rhombohedral LaAlO₃ in R-3c, Sr–H complex (Sr_{La}–Hᵢ), lowest-energy configuration for each charge state / HSEsol (remark: rough, as the host's stress is far from linear; depends on the cell's size; not checked against measurements) / pressure coefficient of the transition level's height above the valence band (+1/0) -7 meV/GPa / pressure coefficient of the transition level's depth below the conduction band (+1/0) -4 meV/GPa
α-quartz SiO2 in P3221, Zr on Si's site next to a vacancy of Si, in its lowest form at each charge / r2SCAN (remark: depends on the cell's size; not checked against measurements) / pressure coefficient of the transition level's height above the valence band (0/-1) 35 meV/GPa / pressure coefficient of the transition level's depth below the conduction band (0/-1) 58 meV/GPa